Calculated properties

According to PBEsol ΔSCF on r2SCAN geometries, a Si<sub>Al</sub> center in w-aluminum nitride (charge +1, atom: Al with 4 N at 1.87 to 1.95 Å, 3.1 Å from the defect) (remark: such values missed their lab check, which had only other elements) has an Al 2p core-level binding energy shift from the defect-free crystal of 0.62 eV.
At the HSE06 ΔSCF on r2SCAN geometries level, a Rh<sub>i</sub> center in corundum (alumina) (charge +3, atom: Al with 6 O at 1.86 to 1.91 Å, 1 Rh at 2.25 Å and 1 Al at 2.30 Å, part of the defect) (remark: such values missed their lab check, which had only other elements) shows an Al 2p core-level binding energy shift from the defect-free crystal of 1.58 eV.
According to HSE06 ΔSCF, an Al atom (bonded to 4 O at 1.73 to 1.80 Å; 2.4 Å from the defect's centre; 0.9 Å into the amorphous Al2O3 from the interface) at interstitial H (charge +1; 0.4 Å into the amorphous Al2O3 from the interface) in a stack of amorphous SiO<sub>2</sub> capped with amorphous Al<sub>2</sub>O<sub>3</sub> (remark: atoms' shifts narrowly missed their lab check; one small model of the interface; the frozen core made Al's shifts 12% off in test molecules) has an Al 2p core-level shift with respect to the mean binding energy in the interior of a-Al<sub>2</sub>O<sub>3</sub> without the defect of 1.10 eV.
At the r2SCAN ΔSCF on HSE06 geometries level, an Al atom (bonded to 4 O at 1.73 to 1.85 Å; 2.0 Å from the defect's centre; 1.4 Å into the amorphous Al2O3 from the interface) at an O vacancy (charge +2; 0.5 Å into the amorphous Al2O3 from the interface) in a stack of amorphous HfO2 on amorphous Al2O3 (remark: atoms' shifts narrowly missed their lab check; one small model of the interface; includes a wider rearrangement of the stack; the frozen core made Al's shifts 12% off in test molecules) shows an Al 2p chemical shift relative to the same atom in the absence of the defect of 1.00 eV.